Computed values

Task: estimate the DFT-r2SCAN result for Zr4O5N2 (No. 42).
Answer: modulus of elasticity in shear 101 GPa and Young's modulus E 260 GPa